First-principles data

Calculations on CoTi2S4 [C2/m] (pressurized to 2 GPa) with r²SCAN yield a D(E) averaged from about 0.2 eV below to about 0.2 eV above E_F of 0.579 states/eV per atom. With r²SCAN, we obtain for W2CoPt2Si4 [P3m1] a D(E) averaged from about 0.2 eV below to about 0.2 eV above E_F of 0.489 states/eV per atom. Calculations on ScPtAg2 [P4/mmm] with AM05 yield a D(E) averaged from about 0.2 eV below to about 0.2 eV above E_F of 0.656 states/eV per atom and a ⟨v_F⟩ of 4.478 10⁵ m/s. With PBEsol+SOC, we obtain for EuPd5 [P6/mmm] a D(E) averaged from about 0.2 eV below to about 0.2 eV above E_F of 2.117 states/eV per atom, a largest single-site spin moment (m_max) of 6.347 μ_B and a largest magnitude of the atomic orbital moment μ_L of 0.822 μ_B. With r²SCAN, we obtain for TiMo6Cr [Cmmm] a D(E) averaged from about 0.2 eV below to about 0.2 eV above E_F of 0.466 states/eV per atom. With LDA, we obtain for HfZrTaS6 [P3m1] (in the HfZrTaSe6 lattice) a D(E) averaged from about 0.2 eV below to about 0.2 eV above E_F of 0.333 states/eV per atom. With r²SCAN, we obtain for LiCu3 [Pm-3m] (remark: doubtful: the k-mesh, or the interpolation on it, may be too coarse) a D(E) averaged from about 0.2 eV below to about 0.2 eV above E_F of 0.331 states/eV per atom and a ⟨v_F⟩ of 7.787 10⁵ m/s. With PBEsol, we obtain for SnCd3SeTe3 [Amm2] (+3% shear, axes [100] and [010]) a D(E) averaged from about 0.2 eV below to about 0.2 eV above E_F of 0.128 states/eV per atom, a strain energy per atom of 0.914 meV/atom and a shearing stress of 0.300 GPa. Calculations on NiAuAgIn2 [P3m1] with WC yield a D(E) averaged from about 0.2 eV below to about 0.2 eV above E_F of 0.484 states/eV per atom. With optB88-vdW, we obtain for NiRuCu3 [Imm2] (+2.25% shear strain between [010] and [100]) a D(E) averaged from about 0.2 eV below to about 0.2 eV above E_F of 0.896 states/eV per atom. With v2-sregTM, we obtain for MgTi3Pt4 [R-3m] (in the MgTi3Co4 lattice) a D(E) averaged from about 0.2 eV below to about 0.2 eV above E_F of 0.743 states/eV per atom. With rev-vdW-DF2, we obtain for ZrNbSe2Te2 [P-3m1] a D(E) averaged from about 0.2 eV below to about 0.2 eV above E_F of 0.678 states/eV per atom. Calculations on MoRh6Sn [P4/mmm] (+1% (001) biaxial strain) with MGGAC yield a D(E) averaged from about 0.2 eV below to about 0.2 eV above E_F of 0.598 states/eV per atom. Calculations on Cu2HgGeSeTe3 [Cm] (-2.4% (001) biaxial strain) with r²SCAN yield a D(E) averaged from about 0.2 eV below to about 0.2 eV above E_F of 0.054 states/eV per atom, a strain energy per atom of 6.461 meV/atom and an avg. in-plane stress (+ = tension) of -1.581 GPa. Calculations on La4SnAsTe2 [P2/m] with PBEsol yield a D(E) averaged from about 0.2 eV below to about 0.2 eV above E_F of 0.370 states/eV per atom. With HSE06, we obtain for PuSn3 [Pm-3m] (remark: not the ground state) a D(E) averaged from about 0.2 eV below to about 0.2 eV above E_F of 0.752 states/eV per atom, a spin polarisation near the Fermi level of 41.32 % and a largest single-site spin moment (m_max) of 5.182 μ_B. Calculations on Mn5Au [P-62m] with PBEsol yield a D(E) averaged from about 0.2 eV below to about 0.2 eV above E_F of 1.208 states/eV per atom, a spin polarisation near the Fermi level of -4.86 %, a polycrystalline shear modulus in the Voigt-Reuss-Hill approximation of 123.2 GPa, a Hill-averaged Young's modulus of 319.4 GPa, a C11 of 412.2 GPa and a C12 of 211.9 GPa. Calculations on Sc2AsSb [R-3m] with mBEEF yield a D(E) averaged from about 0.2 eV below to about 0.2 eV above E_F of 0.154 states/eV per atom and a ⟨v_F⟩ of 6.625 10⁵ m/s. Calculations on Lu5CSe4 [I4/m] with PBEsol yield a D(E) averaged from about 0.2 eV below to about 0.2 eV above E_F of 0.408 states/eV per atom, a polycrystalline shear modulus in the Voigt-Reuss-Hill approximation of 51.98 GPa, a Hill-averaged Young's modulus of 131.2 GPa, a Poisson's ratio (Hill) of 0.262, a longitudinal sound speed in the polycrystalline material of 4.036 km s⁻¹ and a polycrystalline shear wave velocity of 2.291 km s⁻¹. With PBEsol, we obtain for Zr5Cu3 [P4/mmm] a D(E) averaged from about 0.2 eV below to about 0.2 eV above E_F of 0.790 states/eV per atom. With LDA (VWN), we obtain for Ti2Si [I4/mcm] a D(E) averaged from about 0.2 eV below to about 0.2 eV above E_F of 0.538 states/eV per atom. With r²SCAN, we obtain for MgMnSi [P4/nmm] (+2.4% uniaxial strain along [001], other dimensions held) a D(E) averaged from about 0.2 eV below to about 0.2 eV above E_F of 0.523 states/eV per atom, a spin polarisation near the Fermi level of -22.18 % and a largest single-site spin moment (m_max) of 2.702 μ_B. Calculations on W3VCrN5 [R3m] (pressurized to 4.5 GPa) with HSE06 (remark: not the ground state) yield a D(E) averaged from about 0.2 eV below to about 0.2 eV above E_F of 0.258 states/eV per atom, a spin polarisation near the Fermi level of 9.18 % and a largest single-site spin moment (m_max) of 2.570 μ_B. With r2SCAN+rVV10, we obtain for InGaSSe2 [P3m1] a D(E) averaged from about 0.2 eV below to about 0.2 eV above E_F of 0.119 states/eV per atom. With optB86b-vdW, we obtain for NbWMoSe6 [Cm] (at 3 GPa) a D(E) averaged from about 0.2 eV below to about 0.2 eV above E_F of 0.398 states/eV per atom. Calculations on Zr2WCr2Mo [C2/m] with PBEsol yield a D(E) averaged from about 0.2 eV below to about 0.2 eV above E_F of 0.597 states/eV per atom. With r2SCAN+SOC, we obtain for LaPdPb2 [Cmcm] a D(E) averaged from about 0.2 eV below to about 0.2 eV above E_F of 0.408 states/eV per atom. With optB86b-vdW, we obtain for Ni3AgSn2Sb [Cm] (-3% (100) biaxial strain) a D(E) averaged from about 0.2 eV below to about 0.2 eV above E_F of 0.486 states/eV per atom. Calculations on AlRhCu2Ni2 [Imm2] with optB88-vdW (remark: doubtful: the average over energy may be far from the value at the Fermi level itself, and can even change the other way) yield a D(E) averaged from about 0.2 eV below to about 0.2 eV above E_F of 0.823 states/eV per atom. Calculations on Cu2CoAl3 [P4/mmm] with LDA yield a D(E) averaged from about 0.2 eV below to about 0.2 eV above E_F of 0.408 states/eV per atom, a spin polarisation near the Fermi level of -11.24 % and a largest single-site spin moment (m_max) of 0.219 μ_B. Calculations on V6MoFe [P4/mmm] with SCAN+rVV10 yield a D(E) averaged from about 0.2 eV below to about 0.2 eV above E_F of 0.938 states/eV per atom. With optPBE-vdW, we obtain for Nb5Ir4Pd [P4/mmm] a D(E) averaged from about 0.2 eV below to about 0.2 eV above E_F of 0.851 states/eV per atom.